Crystal & Space group & System & Theory & Remark & Isotropic ²⁹Si hyperfine coupling a [MHz] & Axial ²⁹Si hyperfine coupling b (A∥ = a + 2b) [MHz] \\
\hline
alpha-quartz SiO2 & - & silicon vacancy (VSi), charge -1, spin 1/2, about C1 symmetry, nucleus: Si with 4 O at 1.61 to 1.64 Å, 3.68 Å from the atom with the most spin & HSE06 & this charge is never the stable one; the isotropic part lacks core polarization & 0.75 & 0.26 \\
Si-I & - & carbon–oxygen complex (C(i)–O(i)), charge +1, spin 1/2, about Cs symmetry, nucleus: Si with 4 Si at 2.32 to 2.36 Å, 3.38 Å from the atom with the most spin, mean of 2 alike & PBEsol on HSE06 geometries & sensitive to the k-mesh; rough, as it's sensitive to the k-mesh; the isotropic part lacks core polarization & -29.0 & -1.93 \\
4H-SiC & P63mc & vacancy–fluorine complex (V(Si)–F(i)), 4H polytype, charge -2, spin 1/2, on the quasi-cubic site of Si, about Cs symmetry, nucleus: Si with 4 C at 1.86 to 1.89 Å, 4.55 Å from the atom with the most spin, mean of 2 alike & r²SCAN on HSE06 geometries & rough, as it's sensitive to the k-mesh; the isotropic part lacks core polarization & -2.71 & -1.70 \\
beta-Si3N4 & P63/m & carbon–vacancy complex (CSi–VN), charge 0, spin 1/2, on the N site with 3 Si at a mean 1.73 Å, about Cs symmetry, nucleus: Si with 4 N at 1.72 to 1.76 Å, 2.83 Å from the atom with the most spin, mean of 2 alike & DD-PBE0 on HSE06 geometries & the isotropic part lacks core polarization & -41.3 & -2.42 \\
zinc blende Si0.5Ge0.5 & - & interstitial hydrogen atom (H(i)), an ordered alloy, charge 0, spin 1/2, about C3v symmetry, nucleus: Si with 4 Ge at 2.40 to 2.41 Å, 6.11 Å from the atom with the most spin, mean of 3 alike & DD-PBE0 on HSE06 geometries & this charge is never the stable one; probably depends on the cell's size; sensitive to the k-mesh; the isotropic part lacks core polarization & -1.72 & -1.27 \\
sinoite (Si2N2O) & - & antisite nitrogen on the oxygen sublattice (NO), charge 0, spin 1/2, about Cs symmetry, nucleus: Si with 1 O at 1.62 Å and 3 N at 1.72 to 1.73 Å, 3.14 Å from the atom with the most spin, mean of 2 alike & PBEsol on HSE06 geometries & the isotropic part lacks core polarization & 1.98 & -0.34 \\
corundum (Al2O3) & - & silicon–hydrogen complex (Si(Al)–H(i)), charge +1, spin 1/2, about C1 symmetry, nucleus: Si with 6 O at 1.76 to 1.88 Å, part of the defect, 3.61 Å from the atom with the most spin & HSE06 & this charge is never the stable one; the isotropic part lacks core polarization & -8.77 & -0.72 \\
ZrSiO4 & I41/amd & nitrogen-on-oxygen substitution (NO), charge 0, spin 1/2, about Cs symmetry, nucleus: Si with 3 O at 1.62 Å and 1 N at 1.71 Å, 1.71 Å from the atom with the most spin & PBEsol on HSE06 geometries & the isotropic part lacks core polarization & 30.4 & 0.97 \\